Calculated properties

crystal & case & method & calculated bandgap [eV] & measured \\
\hline
Bi2Te3-type In$_2$Te$_3$ & +2.4% uniaxial strain along [0001] & HSEsol & 0.00 & unstrained In2Te3 (α, F-43m): band gap 1.2 eV (0 K) \\